crystal	symmetry	case	theory	result
ordered Si0.5Ge0.5	P-6m2	-	GGA-PBE	volume per atom 22.0 A^3/atom
ZrSSe	-	two-dimensional (2D) nanosheet, on the lattice of SnSSe	HSE06@PBE	computed E_gap 1.80 eV